DFT results

Within r2SCAN, Bi2VSbO8 (space group I-4) (remark: doubtful: the cell and its end members may not have kept one structure) is found to have a mixing energy relative to BiVO4 and BiSbO4 in the I41/a structure of 12.65 meV per atom.